First-principles data

We ran r2SCAN+rVV10 on IrSe2F (R3m, no. 160) (absolute temperature 300 K) and found that its 50% thermal conductivity accumulation frequency at 100 nm grain size is 66 1/cm and its 90% thermal conductivity accumulation frequency at 100 nm grain size is 148 1/cm.

When LaGaOS2 (Pbcm) is calculated with DFT (r2SCAN), the ion-clamped dielectric constant is 6.25, the ionic part of the relative permittivity is 16.2, the optical refractive index is 2.50, the Δn is 0.150, the sub-bandgap reflectance is 0.184 and the electronic polarisability is 14.1 Å³ per formula unit.

We ran DFT (r2SCAN) on ScB4 (P4/mbm, no. 127) and found that its scandium phonon band centre is 163 1/cm and its boron phonon band centre is 686 1/cm.

When GaAl3N4 (Cm) is calculated with DFT (r2SCAN), the upper limit of the energy barrier to polarisation reversal is 404 meV atom⁻¹, the polar double-well depth (upper bound) is 264 meV atom⁻¹, the intrinsic coercive field Ec (upper bound) is 161 MV/cm and the total-energy difference E(nonpolar reference) − E(polar) is 264 meV atom⁻¹.